Relaxed structures from a DFT study of a free-standing (011) film of 8 cation layers cut from polar orthorhombic (Pca21) ZrO2; polar axis c, with 1 × (O replaced by NH) on each face per 38 Å² cell

They can include metastable forms, forms that only their symmetry keeps from distorting, and reference structures, such as a clean host or a free molecule. Many lattices were held, and may come from another functional. Learned potentials proposed many of the starting structures, and made any amorphous part.

A film (2 H, 2 N, 30 O and 16 Zr atoms), relaxed in r2SCAN+rVV10:
50
Lattice="5.2732 0 0 0 7.1749 0 0 0 28.1" pbc="T T F"
H 2.091 5.123 6.996
N 1.251 5.336 7.541
O 4.313 1.705 7.597
O 1.585 1.716 7.673
Zr 0.419 0.084 7.921
Zr 0.247 3.394 8.146
O 3.914 4.61 8.135
Zr 3.029 1.686 9.282
O 4.244 6.984 9.343
O 1.565 0.036 9.596
Zr 2.73 5.353 9.578
O 1.831 3.433 9.682
O 4.664 2.818 9.906
O 4.002 5.136 11.209
O 3.375 1.063 11.304
Zr 5.186 7 11.303
O 1.358 5.423 11.417
Zr 0.41 3.541 11.605
O 0.751 1.487 11.993
O 2.199 3.341 12.712
Zr 2.605 1.358 13.156
Zr 2.975 5.119 13.208
O 4.307 6.822 13.24
O 4.797 3.872 13.334
O 1.746 6.774 13.748
O 3.8 1.743 14.851
O 1.168 1.876 14.903
Zr 0.039 0.102 15.021
O 3.205 4.632 15.176
Zr 5.121 3.489 15.398
O 0.554 5.341 15.548
O 3.831 7.009 16.561
Zr 2.593 1.76 16.652
O 1.174 0.199 16.872
Zr 2.219 5.462 16.89
O 1.467 3.417 17.05
O 4.217 2.938 17.142
O 3.604 5.242 18.463
Zr 4.896 7.055 18.459
O 3.059 1.106 18.651
N 0.997 5.466 18.705
Zr 5.098 3.663 18.981
O 0.479 1.637 19.166
Zr 2.395 5.296 20.229
Zr 2.164 1.738 20.301
O 3.615 3.383 20.333
O 4.306 6.553 20.484
O 1.176 3.64 20.629
H 5.043 6.674 21.104
O 1.783 7.096 21.097

A film (2 H, 2 N, 30 O and 16 Zr atoms), relaxed in r2SCAN+rVV10:
50
Lattice="5.2732 0 0 0 7.1749 0 0 0 28.8" pbc="T T F"
H 3.116 5.161 7.018
N 2.356 5.161 7.698
O 2.344 1.574 7.931
O 5.142 1.573 7.971
O 5.155 5.162 8.066
Zr 1.178 3.347 8.306
Zr 1.178 6.976 8.306
Zr 3.76 1.575 9.469
Zr 3.746 5.161 9.5
O 2.576 3.388 9.747
O 2.576 6.934 9.747
O 5.127 3.34 9.879
O 5.125 6.981 9.88
O 4.092 1.577 11.623
O 4.1 5.157 11.628
O 1.369 1.571 11.76
O 1.372 5.162 11.761
Zr 0.339 3.367 11.962
Zr 0.342 6.954 11.957
Zr 2.868 1.574 13.268
Zr 2.869 5.158 13.284
O 1.828 3.366 13.482
O 1.819 6.954 13.497
O 4.379 3.375 13.579
O 4.367 6.945 13.567
O 3.438 1.582 15.327
O 0.715 1.573 15.419
O 3.403 5.149 15.361
O 0.698 5.159 15.45
Zr 4.937 3.365 15.645
Zr 4.96 6.957 15.608
Zr 2.219 1.571 16.958
Zr 2.18 5.161 17.012
O 1.191 3.35 17.137
O 1.173 6.968 17.163
O 3.721 3.347 17.307
O 3.749 6.97 17.253
O 2.747 1.479 19.025
O 0.066 1.598 19.139
N 0.127 5.113 19.111
O 2.819 5.272 19.076
Zr 4.353 6.893 19.278
Zr 4.212 3.396 19.397
Zr 1.504 1.642 20.573
Zr 1.439 5.08 20.584
O 2.808 3.349 20.876
O 0.333 3.318 21.048
O 0.525 6.973 20.985
O 3.09 7.037 21.112
H 3.786 7.062 21.782
